amorphous InGaZnO4 with 6.9 OH per nm², band of the Mo-Cl stretch of Cl bonded to Mo (mixed with the In-O stretch of OH bonded to Ga and In; one mode per cell) at the reacting site before the step O-MoO2Cl* + H2O → O-MoO2(OH)* + HCl (earlier: MoO2Cl2 binds at O-H and loses Cl as HCl), 1.2 nm² cell; DFT-PBEsol (remark: such values missed their lab check in r2SCAN+rVV10; one small patch, and a learned potential made the glass; less sure, as it couples to atoms that were held); harmonic frequency: 397 cm^-1
bare Cu2O(111), band of the antisymmetric Cu-O stretch of O bonded to three Cu and Hf (one mode per cell) at the reacting site after the step HfCl4 → HfCl3* + Cl*, 1.2 nm² cell; rev-vdW-DF2 (remark: such values missed their lab check in r2SCAN+rVV10; another termination may be more stable; the product may have lower forms); harmonic frequency: 512 cm^-1
bare Ru(0001), band of the symmetric Ru-Mo stretch of Mo bonded to two Cl and four Ru (mixed with the symmetric Mo-Cl stretch of Cl bonded to Mo and Ru; one mode per cell) at the reacting site after the step MoCl3* → MoCl2* + Cl* (earlier: MoCl5 dissociates at its bond to Cl, then the fragment gives Cl to the face), 1.0 nm² cell; rev-vdW-DF2 (remark: such values missed their lab check in r2SCAN+rVV10; other bonds also changed, which the equation doesn't show; the product may have lower forms); harmonic frequency: 309 cm^-1
HfO2 (space group Pca21), Mg on Hf's site next to interstitial H, charge -1, C1 symmetry, local vibrational mode: the 2nd highest of 2, a bend or wag of H across its bond to O; RPBE at r2SCAN's lattice; harmonic vibrational frequency: 865 cm^-1
Q³ α-cristobalite SiO2(101) surface (4.9 SiOH nm⁻²), band of the bend of OH bonded to Si (mixed with the Si-O stretch of OH bonded to Si; motion of the slab's own bonds; one mode per cell) at the reacting site after the step O-HfBr3* + H → O-HfBr2* + HBr (earlier: HfBr4 binds at O-H and loses Br as HBr), 1.6 nm² supercell; r2SCAN+rVV10 (remark: such values missed their lab check in r2SCAN+rVV10; the product may have lower forms); harmonic frequency: 924 cm^-1
β-Si3N4(0001) with NH2 and NH coverages of 6.0 and 6.0 nm⁻², band of the rock of NH2 bonded to Si (5 modes per cell) at the reacting site before the step N-H* + Hf(NEtMe)4 → N-Hf(NEtMe)3* + HNEtMe, 1.5 nm² supercell; r2SCAN+rVV10 (remark: such values missed their lab check in r2SCAN+rVV10); ν̃_harm (E ⊥ surface): 899 cm^-1; ω_harm (E ∥ surface): 877 cm^-1
α-Al2O3(1-102) (hydroxylated, terminal OH: 4.1 nm⁻², bridging OH: 4.1 nm⁻²), gain peak (mostly the bend of OH bonded to three Al) in the infrared difference spectrum (after less before, reacting groups only, field normal to the surface, 20 cm-1 line width) of the step O-H* + SiMe3(NMe2) → O-SiMe3* + HNMe2, 1.2 nm² supercell; r2SCAN+rVV10 (remark: such values missed their lab check in r2SCAN+rVV10; the product may have lower forms); harmonic frequency: 1076 cm^-1
H-terminated Si(100)-(2×1) (one H per dimer atom), band of the bend of CH bonded to two C (mixed with the C-C stretch of CH bonded to two C; the 2nd highest in wavenumber of 7 such; one mode per cell) at the reacting site after the step Si-H* + CoCp2 → Si-C5H5* + CoH(C5H5), 1.2 nm² supercell; r2SCAN+rVV10 (remark: the product may have lower forms); harmonic frequency: 1309 cm^-1
H-terminated Ge(100)-(2×1) (one H per dimer atom), gain peak (mostly the N-C stretch of CH3 bonded to N; the higher in wavenumber of 2 such) in the infrared difference spectrum (after less before, reacting groups only, field normal to the surface, 20 cm-1 line width) of the step Ge-H* + Hf(NEtMe)4 → Ge-Hf(NEtMe)3* + HNEtMe, 1.3 nm² supercell; r2SCAN+rVV10 (remark: the product may have lower forms); harmonic frequency: 1149 cm^-1
bare molybdenum (110) substrate, band of the Mo-C stretch of C bonded to three Mo, O and Ru (one mode per cell) at the reacting site after the step Ru(dmbd)(CO)3 → Ru(dmbd)(CO)2* + CO* (dmbd = 2,3-dimethylbutadiene), 1.1 nm² supercell; DFT-PBEsol (remark: such values missed their lab check in r2SCAN+rVV10; the product may have lower forms); harmonic frequency: 474 cm^-1
GaAs, As-site Si next to As-site Se, charge 0, Cs symmetry, local vibrational mode: the 3rd highest of 3, mainly a stretch of Ga-Si; PBEsol at r2SCAN's lattice; vibrational wavenumber in the harmonic approximation using a cell with 64 sites and a single k point: 369 cm^-1
2×1-reconstructed (001) face of Si0.75Ge0.25 otherwise covered with hydrogen, band of the rock of SiH3 bonded to Si (mixed with the motion of the slab's own bonds; 4 modes per cell) at the reacting site after the step Si2H6(g) → SiH3* + SiH3* (at the two atoms of one dimer (bare Si and bare Si)), 2.4 nm² supercell; DFT-PBEsol (remark: the product may have lower forms); intensity-weighted mean harmonic frequency: 490 cm^-1
2H-WS2, vacancy on the S sublattice next to S-site C, 2H polytype, at the measured lattice, charge 0, C3v symmetry, local vibrational mode: the highest of 2, 2-fold degenerate; DFT-HSE06; harmonic vibrational frequency: 794 cm^-1
GaN(10-10) (bare), band of the Si-N stretch of N bonded to three Ga and Si (mixed with the symmetric Ga-N stretch of N bonded to three Ga and Si; one mode per cell) at the reacting site after the step SiMe3(NMe2) → SiMe3* + NMe2*, 1.0 nm² supercell; rev-vdW-DF2 (remark: the product may have lower forms); harmonic frequency: 734 cm^-1
bare iridium (111) substrate, band of the skeletal bend at CH bonded to two C and Ir (mixed with the Ir-C stretch of CH bonded to two C and Ir; the 2nd highest in wavenumber of 4 such; one mode per cell) at the reacting site after the step RuCp2 → Ru(C5H5)* + C5H5*, 1.0 nm² supercell; rev-vdW-DF2 (remark: such values missed their lab check in r2SCAN+rVV10; the product may have lower forms); harmonic frequency: 628 cm^-1
zinc-blende GaP (space group F-43m), N on P's site next to a vacancy of P, charge +3, Cs symmetry, local vibrational mode: the 3rd highest of 3; HSE06 at r2SCAN's lattice; vibrational wavenumber in the harmonic approximation using a cell with 64 sites and a single k point: 429 cm^-1